DFT results

GeSe2 (space group Fdd2) by r²SCAN+rVV10 → isochoric specific heat at 298 K 0.304 J/(g K)
Mg3TeO6 (space group R-3) by DFT (r2SCAN) → isochoric specific heat at 298 K 0.609 J/(g K)
BeBa2P2 (space group Ibam) by r²SCAN+rVV10 → isochoric specific heat at 298 K 0.327 J/(g K)
Hf2CuLaN4 (space group Cmcm) by DFT (r2SCAN) → isochoric specific heat at 298 K 0.261 J/(g K)